Calculated properties

Formula, Space group, System, Functional, Remark, Result
tetragonal Al1 Cu2 In1 Se4, I-42m, substitutional nitrogen on the selenium site, r2SCAN with HSE06 band edges, -, acceptor ionization energy (0/−) 0.08 eV; trap depth Ec − Et (0/−) 1.10 eV
C4H4BrN2NaO3, C2/c, "F on O's site, site 8f at 0.15 0.36 0.86", DD-RSH-CAM, -, trap level Et − Ev (+/0) 3.02 eV; donor ionization energy (+/0) 3.75 eV; acceptor ionization energy (0/−) 3.30 eV; trap depth Ec − Et (0/−) 3.48 eV
Ag2GeTeS2, Imm2, F on S's site, HSE06, -, trap level Et − Ev (+/0) 0.97 eV; donor ionization energy (+/0) 0.02 eV
trigonal As2 Ca1 Mg2, P-3m1, substitutional lithium on the calcium site, HSE06, -, acceptor ionization energy (0/−) 0.03 eV; trap depth Ec − Et (0/−) 1.88 eV
rhombohedral Ge1 O14 Ti3 Y4, R-3m, "yttrium vacancy, site 3a at 0 0 0", HSE06, -, trap level Et − Ev (3+/0) 0.82 eV; trap depth Ec − Et (3+/0) 3.67 eV
monoclinic Bi1 Cu1 O2, P21/m, substitutional magnesium on the copper site, r2SCAN+rVV10 with HSE06 band edges, -, trap level Et − Ev (+/0) 1.82 eV; donor ionization energy (+/0) 0.01 eV
triclinic Mo1 Nb2 O8, P1, interstitial oxygen, HSE06, -, trap level Et − Ev (+/0) 2.02 eV; donor ionization energy (+/0) 1.27 eV; trap level Et − Ev (0/2−) 2.30 eV; trap depth Ec − Et (0/2−) 1.00 eV
Hg2GeO4, Fddd, interstitial H, HSE06, -, trap level Et − Ev (+/0) 2.24 eV; donor ionization energy (+/0) 0.04 eV
rhombohedral Mg1 Se1 Te1 Zn1, R3m, substitutional nitrogen on the selenium site, HSE06, -, acceptor ionization energy (0/−) 0.11 eV; trap depth Ec − Et (0/−) 2.43 eV
bixbyite In2O3, Ia-3, complex formed by substitutional magnesium on the indium site and substitutional tin on the indium site, PBE0, -, trap level Et − Ev (+/0) 0.90 eV
BaMg2Bi2, P-3m1, K on Ba's site, DD-RSH-CAM, -, acceptor ionization energy (0/−) 0.02 eV; trap depth Ec − Et (0/−) 1.21 eV
zinc-blende ZnS, -, zinc vacancy, HSE06, -, trap level Et − Ev (0/2−) 0.94 eV; trap depth Ec − Et (0/2−) 2.44 eV
cubic Ag3 P6 Si3 Sn2, I-43m, tin vacancy, HSE06, further charges may be stable, acceptor ionization energy (0/−) 0.02 eV; trap depth Ec − Et (0/−) 0.49 eV; trap level Et − Ev (−/2−) 0.10 eV; trap depth Ec − Et (−/2−) 0.42 eV
monoclinic C2H10As2N2O4, C2/c, "substitutional sulfur on the oxygen site, site 8f at 0.2 0.1 0.2", r2SCAN+rVV10 with HSE06 band edges, further charges may be stable, trap level Et − Ev (+/0) 0.65 eV; donor ionization energy (+/0) 4.12 eV
monoclinic As1 Mg2 P3 Si2, C2, "substitutional oxygen on the phosphorus site, site 2b at 0 0.72 0.5", HSE06, -, trap level Et − Ev (+/0) 1.16 eV; donor ionization energy (+/0) 0.77 eV; acceptor ionization energy (0/−) 1.41 eV; trap depth Ec − Et (0/−) 0.52 eV
podlesnoite (BaCa2(CO3)2F2), -, barium vacancy, r2SCAN with HSE06 band edges, further charges may be stable, trap level Et − Ev (−/2−) 2.22 eV; trap depth Ec − Et (−/2−) 4.56 eV